GGA-PBEsol gives Al2GeSe (space group I-42d) a theoretical band gap of 1.12 eV.
GGA-PBEsol gives SrBi2Al2O7 (space group R32) a volume of 16.5 Å³ per atom.
HSE predicts that AuAl (space group P213) has a volume of 16.6 Å³ per atom.
SevenNet-l3i5 (machine-learned potential) predicts that VTa3CN3 (space group P3m1) (remark: without LO-TO splitting) has a top optical phonon of 773 cm⁻¹.
HSE predicts that Hf2GaSi3 (space group R-3m) has a density of states within about 0.2 eV of the Fermi level of 0.448 states/eV per atom.
r²SCAN gives VAgGa2 (space group P4/mmm) (remark: doubtful) a mean Fermi velocity of 4.139 10⁵ m/s.
MACE-MPA-0 (machine-learned potential) predicts that Ti6Al2N (space group Fm-3m) has an energy of formation of -0.67 eV per atom.
PET-OMAD-S (machine-learned potential) gives CuAg2C3N3S3 (space group Cm) a shear modulus (Hill average) of 8.95 GPa, a Young's modulus (Hill average) of 24.89 GPa, a highest zone-centre vibration of the computed cell of 2178 cm⁻¹, an energy of mixing from CuCNS and AgCNS in the R3m structure of 2.570 meV/atom, a Poisson's ratio (Hill average) of 0.391 and a longitudinal speed of sound in a polycrystal of 3.966 km/s.
optPBE-vdW gives Mn2PtSn (space group F-43m) (remark: not the ground state) a lowest optical phonon at the zone centre (negative if imaginary) of 118.5 cm⁻¹.
r2SCAN+rVV10 predicts that Zr2TiSe6 (space group C2/m) has a volume of 24.5 Å³ per atom.
LAK predicts that SnSi5 (space group Imm2) (remark: doubtful) has a mean electron mass of 0.28 electron masses.
GGA-PBEsol predicts that Li2ScBS4 (space group I-4) has a mean electron mass of 1.10 electron masses.
r²SCAN predicts that LiAgAlGaS4 (space group I-4) has a mean electronic relative permittivity of 4.965, a long-wavelength refractive index (mean over directions) of 2.228 and a birefringence (extraordinary less ordinary index) of 0.018.
HSE predicts that Ca2La4CoNi3 (space group Cm) (+2% biaxial strain in the (001) plane, other dimensions held) has a theoretical band gap of 0.00 eV.
r²SCAN gives PtNi2Si3 (space group P4/mmm) a theoretical band gap of 0.00 eV.
HSE predicts that YWO4 (space group Cmmm) (-2% biaxial strain parallel to (001)) has a volume of 12.6 Å³ per atom.